## amorphous Si3N4 surface with 4.3 NH2 nm⁻² and 4.3 NH nm⁻², reaction N-H* + MoCp2H2 → N-MoH(C5H5)2* + H2 (MoCp2H2 = bis(cyclopentadienyl)dihydridomolybdenum) at a full inhibitor layer of acetylacetone (enol) (bound by Hacac + NH2* → C5H7O2* + NH3; 3.4 per nm²), cell footprint 1.16 nm², gas pressure set to 10 Pa
transition-state theory on rev-vdW-DF2//r2SCAN+rVV10 results
remark: not checked against measurements; from a constrained structure, not a true saddle; its edge-sharing tetrahedra may be unusually reactive; its electronic state is in doubt; one patch of a glass that a learned potential made; the slab has a lower form; with estimated vibrations
log10 of the rate constant of the reaction from the adsorbed state in s⁻¹ (250 °C): -50.8

## InGaZnO4 in a low-density amorphous state at 5.24 g/cm³, O atom (bonded to 3 In and 1 Ga; 2.76 Å from the defect) at interstitial H (charge -1; as a hydroxyl; nearest metals Zn at 2.4 Å, In at 2.6 Å, In at 3.0 Å, Ga at 3.2 Å and Ga at 3.2 Å)
HSE06 on r2SCAN geometries results
remark: such values missed their lab check; a learned potential made the glass; metals trap two of the electrons, and in HSE06 such forms are almost never as stable as charge +1; includes a lasting rearrangement of the glass
quadrupole coupling C_Q of ¹⁷O: -3.23 MHz

## Ti5/Ta(110), lowest in energy among the flat-lying isomers
r2SCAN+rVV10 results
shortest Ti-Ti distance within the cluster: 2.80 Å
shortest distance to a surface Ta atom: 2.59 Å
net Bader charge on the cluster: 2.26 e
net Hirshfeld spin moment on the cluster: 3.6 μB
adhesion energy against the free cluster frozen in this shape (positive if bound): 17.94 eV

## MoCl2* → MoCl* + Cl* on Mo(321)
rev-vdW-DF2 results
remark: this method puts whole depositions too far uphill
reaction energy (each species adsorbed separately): -0.35 eV

## HfO2 in the antipolar Pbca phase with Si substituting on 6.25% of cation sites and uncompensated V_O on 1.56% of O sites, no applied stress, one SQS realization with cell contents Hf30Si2O63
r2SCAN results
remark: not checked against measurements
shortest edge of the pseudocubic cell: 4.996 Å
middle edge of the pseudocubic cell: 5.068 Å
longest edge of the pseudocubic cell: 5.211 Å

## CaF2(111), reaction Ca* + 2 F* + 2 NH3(g) → Ca vacancy + CaF2(NH3)2(g) at a top Ca atom (originally bonded to 7 F), 1.52 nm² cell
r2SCAN+rVV10 results
remark: not checked against measurements
overall reaction energy per atom removed: 4.69 eV

## polar orthorhombic (Pca21) ZrO2 with Ca on 3.12% of the cation sites and Ta on 6.25% of the cation sites, stress-free, one quasi-random Zr29Ta2CaO64 cell, single domain, axis 1 the long one and 3 along the polarization as counted from fluorite
r2SCAN results
remark: not checked against measurements
elastic constant C11: 340 GPa
elastic constant C22: 378 GPa
elastic constant C33: 371 GPa
elastic constant C23: 123 GPa
elastic constant C13: 98 GPa
elastic constant C12: 130 GPa

## rock-salt MgO, (111) film at +1% biaxial strain, space group R-3m, pseudocubic axes a ≤ b ≤ c
PBEsol results
remark: the same calculation in PBEsol on the r2SCAN+rVV10 structure missed its lab check
optical permittivity along a: 3.20
optical permittivity along b: 3.20
optical permittivity along c: 3.20

## non-crystalline In-Ga oxide of metal composition In:Ga = 1:1, Ga atom (bonded to 4 O; 3.54 Å from the defect) at interstitial H (charge -1; as H on metal; nearest metals In at 1.9 Å, In at 2.0 Å, Ga at 2.6 Å, In at 2.9 Å and Ga at 3.4 Å)
LAK on r2SCAN geometries results
remark: such values missed their lab check; a learned potential made the glass; usually not the lowest form at this charge; includes a lasting rearrangement of the glass
quadrupole coupling C_Q of ⁷¹Ga: 26.7 MHz

## wurtzite gallium(III) nitride [P6_3mc, no. 186], gallium-site lithium, charge +1, spin 3/2, about Cs symmetry, nucleus: Ga with 4 N at 1.93 to 1.96 Å, 1.96 Å from the atom with the most spin, mean of 2 alike
HSE06 results
remark: a lower, rearranged state exists; the ground state is unsure; the isotropic part lacks core polarization
isotropic ⁶⁹Ga hyperfine coupling a: -33.7 MHz
axial ⁶⁹Ga hyperfine coupling b (A∥ = a + 2b): 0.66 MHz

## bare Cu(111), (cyclopentadienyl)tris(dimethylamido)hafnium adsorbed on a full inhibitor layer of butylamine (bound by BuNH2 → C4H10N* + ½ H2; 6.1 per nm²), 1.48 nm² cell, gas at 10 Pa
transition-state theory on r2SCAN+rVV10 results
remark: not checked against measurements; with estimated vibrations
log10 of the equilibrium fractional coverage by the intact molecule, ignoring reactions (250 °C): -11.5

## a-SiO2 (4.1 OH/nm²), RuO4 adsorbed on a full inhibitor layer of butanoic acid (bound by nPrCOOH + OH* → C4H7O2* + H2O; 3.4 per nm²), cell footprint 1.45 nm², gas pressure set to 10 Pa
transition-state theory on HSE06-D3(BJ)//r2SCAN+rVV10 results
remark: not checked against measurements; one patch of a glass that a learned potential made; the slab has a lower form; with estimated vibrations
log10 of the equilibrium fractional coverage by the intact molecule, ignoring reactions (250 °C): -7.1